GGA-PBEsol predicts that the band of the Hf-N stretch of N bonded to two C and Hf (mixed with the skeletal bend at N bonded to two C and Hf; one mode per cell) at the reacting site after the step O-H* + O-Hf(C5H5)(NMe2)2* → (O)2Hf(C5H5)(NMe2)* + HNMe2 (earlier: HfCp(NMe2)3 binds at O-H and loses NMe2 as HNMe2) on a-SiO2 surface at a coverage of 4.1 OH/nm² (slab model with a cell area of 1.5 nm²) (remark: not checked against measurements; one small patch, and a learned potential made the glass; the product may have lower forms; less sure, as it couples to atoms that were held) has an integrated IR absorption intensity per cell, polarised along the surface normal of 3.1 km/mol.